Calculated properties

## monoclinic CaB₂N₄H₁₆ in C2/m, no. 12, Si incorporated on the B sublattice, substituted fraction x = 1/6
r2SCAN+D3(BJ) results
net μ_spin per cell: 1 Bohr magnetons
maximum local spin moment: 0.073 Bohr magnetons

## tetragonal intermetallic TaIrNiZn in I-4m2, no. 119
HSE06 hybrid DFT results
electronic density of states near the Fermi level (within about 0.2 eV): 0.055 states/eV per atom

## rhombohedral intermetallic Au₃SnBi₃ in R-3, no. 148, (0001)-oriented surface, d_slab = 11.3 Å
r2SCAN meta-GGA results
γ_surf: 0.4 J m-2

## InSn3Se4 in P4/mmm, (110) surface, 14.8 Å film
BEEF-vdW results
E_vac − E_F: 4.3 eV

## Hf3ZrRu4 in Pmmm, neutral Zr-on-Ru antisite (next to 4 Hf and 4 Zr), 32-atom cell, from the pure elements
OFR2 results
remark: doubtful: it includes the strain energy of another functional's geometry
defect formation energy: 2.7 eV

## Pb3O4 in Pbam
HSE06 hybrid DFT results
calculated widest band gap in the vicinity of the Fermi level: 1.900 eV
calculated electronic gap between occupied and empty levels: 1.900 eV
experimental value: Pb3O4 (red lead, P42/mbc): band gap = 2.25 eV

## tetragonal HgCuAgSiS₄ in I-4, no. 82, (100)-oriented surface, d_slab = 11.0 Å
r2SCAN meta-GGA results
E_vac − E_F: 5.7 eV

## tetragonal intermetallic RuRhCo in I4mm, no. 107
DFT (PBEsol) results
electronic density of states near the Fermi level (within about 0.4 eV): 1.315 states/eV per atom
spin polarization P close to the Fermi level: -2.47 %
maximum local spin moment: 0.871 Bohr magnetons

## Ti6GaN, (11-20) film, about 12 Å thick (on the ordered crystal's own axes)
mBEEF results
E_vac − E_F: 3.7 eV

## wurtz-stannite CdCu₂SiS₄, As incorporated on the S sublattice (site 1 of 3), substituted fraction x = 1/16
r2SCAN+D3(BJ) results
substitution energy E_sub: 1.9 eV

## Al7P4Sb3 in R3
vdW-DF2 results
formation energy from the elements: -0.6 eV/atom

## strontium sulfide SrS₃, thin (100)-oriented layer, ≈13-Å-thick layer
DFT (PBEsol) results
IP: 5.3 eV

## monoclinic rubidium palladium platinum oxide Rb₂PdPtO₄ in Pm, no. 6, neutral O vacancy defect (site 1 of 2), 32-atom host supercell, chemical potentials taken from the elemental phases
AM05 results
remark: doubtful: it includes the strain energy of another functional's geometry
defect formation energy: 2.9 eV

## tetragonal lanthanum gold silver silicide La₂Au₃AgSi₄ in P-4m2, no. 115, neutral interstitial O, 30 atoms/cell
r2SCAN meta-GGA results
electronic density of states near the Fermi level (within about 0.4 eV): 0.308 states/eV per atom

## monoclinic SnTaSSe₃ in Pm, no. 6, isolated sheet, 1 ML
DFT-LDA results
remark: doubtful: it includes the strain energy of another functional's geometry
formation energy from the elements: -0.6 eV/atom

## La3Ir3Ga2 in P21/m, neutral Ga-on-Ir antisite (8-fold site), 32-atom cell, from the pure elements
HSE06 hybrid DFT results
remark: doubtful: it includes the strain energy of another functional's geometry
defect formation energy: 0.6 eV